Calculated properties

Compound & Symmetry & Theory & Result \\
\hline
cubic Au$_{7}$Zn & Fm$\bar{3}$m & DFT (r2SCAN) & interband ε2 (0.5 eV) 83; interband ε2 (0.75 eV) 31; interband ε2 (1 eV) 17; interband ε2 (1.25 eV) 10; interband ε2 (1.5 eV) 6.4; interband ε2 (2 eV) 3.2 \\
tetragonal MgPd$_{2}$Al & P4/mmm & DFT (r2SCAN) & interband ε2 (0.5 eV) 50; interband ε2 (0.75 eV) 35; interband ε2 (1 eV) 13; interband ε2 (1.25 eV) 5.9; interband ε2 (1.5 eV) 3.6; interband ε2 (2 eV) 3.7 \\
monoclinic Bi$_{5}$Sb$_{2}$O$_{12}$ & C2/m & DFT (r2SCAN) & interband ε2 (0.5 eV) 0.30; interband ε2 (0.75 eV) 2.2; interband ε2 (1 eV) 3.3; interband ε2 (1.25 eV) 4.2; interband ε2 (1.5 eV) 1.8; interband ε2 (2 eV) 1.6 \\
NaAu4Ga2 & P21/c & DFT (r2SCAN) & interband ε2 (0.5 eV) 92; interband ε2 (0.75 eV) 75; interband ε2 (1 eV) 59; interband ε2 (1.25 eV) 44; interband ε2 (1.5 eV) 33; interband ε2 (2 eV) 22 \\
rhombohedral Mg$_{8}$Au$_{6}$Al & R$\bar{3}$ & DFT (r2SCAN) & interband ε2 (0.5 eV) 61; interband ε2 (0.75 eV) 29; interband ε2 (1 eV) 28; interband ε2 (1.25 eV) 20; interband ε2 (1.5 eV) 18; interband ε2 (2 eV) 21 \\
orthorhombic YAl & Cmcm & DFT (r2SCAN) & interband ε2 (0.5 eV) 35; interband ε2 (0.75 eV) 30; interband ε2 (1 eV) 22; interband ε2 (1.25 eV) 23; interband ε2 (1.5 eV) 20; interband ε2 (2 eV) 11 \\
tetragonal Mn$_{2}$FeNiN & P4/mmm & DFT (r2SCAN) & interband ε2 (3 eV) 16; interband ε2 (5 eV) 8.0 \\
monoclinic Ba$_{5}$YO$_{6}$ & C2/m & DFT (r2SCAN) & interband ε2 (3 eV) 0.07; interband ε2 (5 eV) 1.5 \\
BaPd3Sn2 & P6/mmm & DFT (r2SCAN) & interband ε2 (0.5 eV) 53; interband ε2 (0.75 eV) 17; interband ε2 (1 eV) 12; interband ε2 (1.25 eV) 11; interband ε2 (1.5 eV) 12; interband ε2 (2 eV) 12 \\
SrMg5Ga2 & Immm & DFT (r2SCAN) & interband ε2 (0.5 eV) 32; interband ε2 (0.75 eV) 24; interband ε2 (1 eV) 21; interband ε2 (1.25 eV) 24; interband ε2 (1.5 eV) 32; interband ε2 (2 eV) 27 \\
orthorhombic Ca$_{6}$Pd$_{5}$Pt & Cmmm & DFT (r2SCAN) & interband ε2 (3 eV) 5.4; interband ε2 (5 eV) 3.4 \\
hexagonal SrAg$_{5}$ & P6/mmm & DFT (r2SCAN) & interband ε2 (3 eV) 1.6; interband ε2 (5 eV) 3.9 \\
orthorhombic Au$_{2}$GaSn & Pmmn & DFT (r2SCAN) & interband ε2 (3 eV) 9.2; interband ε2 (5 eV) 3.8 \\
monoclinic Ca$_{2}$Au$_{2}$Zn$_{3}$ & C2/m & DFT (r2SCAN) & interband ε2 (0.5 eV) 82; interband ε2 (0.75 eV) 66; interband ε2 (1 eV) 49; interband ε2 (1.25 eV) 31; interband ε2 (1.5 eV) 17; interband ε2 (2 eV) 13 \\
monoclinic Tl$_{2}$SnTeSe & P2$_{1}$/m & r2SCAN+rVV10 & interband ε2 (3 eV) 21; interband ε2 (5 eV) 7.4 \\
orthorhombic Ba$_{4}$MgAg$_{3}$ & Pmm2 & DFT (r2SCAN) & interband ε2 (3 eV) 4.7; interband ε2 (5 eV) 2.8 \\